DFT results

According to transition-state theory on HSE06-D3(BJ)//r²SCAN+rVV10, Mo(CO)6 adsorbed on a full inhibitor layer of HCOOH (bound by HCOOH + OH* → CHO2* + H2O; 4.1 per nm²) on amorphous SiO$_{2}$ with 4.1×10¹⁴ OH/cm² (1.45 nm² surface unit cell, gas-phase pressure of 10 Pa) (remark: not checked against measurements; one patch of a glass that a learned potential made; the slab has a lower form; with estimated vibrations) has a log10 of the equilibrium fractional coverage by the intact molecule at 250 °C, ignoring reactions of -7.6.